DFT results

DFT (r2SCAN) run on amorphous InGaZnO4 of low density (5.24 g/cm³), O atom (bonded to 1 In, 1 Ga and 1 Zn; 3.10 Å from the defect) at an O vacancy holding two H (charge +2; as one H on metal and a hydroxyl; the missing O was bonded to 2 In and 1 Ga; nearest metals Ga at 1.8 Å, In at 2.3 Å, In at 2.4 Å, Ga at 3.2 Å and In at 3.4 Å) (remark: such values missed their lab check; a learned potential made the glass) finished: ¹⁷O quadrupolar coupling constant C_Q = 5.31 MHz, electric field gradient asymmetry parameter = 0.10
HSE06 on r²SCAN geometries run on non-crystalline In-Ga oxide of metal composition In:Ga = 1:5, O atom (bonded to 2 In and 1 Ga; 3.58 Å from the defect) at an O vacancy holding one H (charge +1; as H on metal; the missing O was bonded to 1 In and 3 Ga; nearest metals Ga at 2.0 Å, In at 2.3 Å, Ga at 2.4 Å, Ga at 2.9 Å and In at 3.6 Å) (remark: such values missed their lab check; a learned potential made the glass) finished: ¹⁷O quadrupolar coupling constant C_Q = 5.66 MHz